| Compound | Case | Functional | Remark | Fermi level with the valence band maximum set to zero [eV] | Blue shift of the absorption edge [eV] | m*e,opt [m0] | Bare plasma frequency ωp [eV] |
|---|---|---|---|---|---|---|---|
| InGaZnO₄ in the R3m structure with 11.1% Sn occupancy of the Ga positions (dopant density 1.4×10²¹ cm⁻³) | crystal with separate Ga and Zn layers, neutral dopants in a periodic supercell, undoped r2SCAN lattice parameters, without SOC | TASK on r2SCAN geometries | the same calculation in HSE06 missed its lab check | 3.620 | 0.965 | 0.484 | 1.97 |